Calculated properties

Q: What does HISS give for a (010) film of MgCd4Se5 (about 9 Å thick ({110} on the underlying cubic axes))?
A: The electron affinity χ is 3.84 eV.

Q: What does HSE give for the (001) surface of ScSeS (C2/m) (20.2 Å thick film)?
A: The electron affinity χ is 4.17 eV.

Task: estimate the WC result for a two-dimensional crystal of WMoSeTe₃ (remark: doubtful).
Answer: electron affinity χ 4.02 eV

Q: What does HSE12 give for the (010) surface of SrYAuSe3 (P21/m) (6.1 Å film)?
A: The electron affinity χ is 2.96 eV.

Task: estimate the LAK result for the (100) surface of LaBS3 (P21/m) (20.1 Å film).
Answer: electron affinity χ 3.82 eV

Q: What does r²SCAN give for the (110) surface of MgZr₃Pt₂PdAl₂ (Amm2) (3.5 Å thick film)?
A: The electron affinity χ is 3.65 eV.

Task: estimate the GGA-PBEsol result for the (110) surface of cubic NaO₃Cl (9.3 Å thick film).
Answer: electron affinity χ 1.49 eV

Task: estimate the r²SCAN result for the (110) surface of pyrite-type SiN₂ (4.7 Å thick film).
Answer: electron affinity χ 5.06 eV